Computed values

hydroxylated monoclinic HfO2(-111), with 2.3 terminal OH and 2.3 bridging OH per nm², then modified (added HCl: 0.8 per nm²), recoil ejection of H2O from the surface, kick along the outward normal to the group H2O as a whole, which has 1 O-Hf bond to the surface and whose O lies 0.59 Å below the highest atom, 1.31 nm² cell at 0 K by r2SCAN meta-GGA -> initial length of the O–Hf bond to the surface 2.25 Å, mean r(O-H) in the group before the kick 0.99 Å, net charge of the group from Bader analysis before the impulse 0.03 e, atoms-in-molecules (AIM) charge on the kicked O before the impulse -1.34 e, mean Bader charge on the bonded Hf neighbors before the kick 2.66 e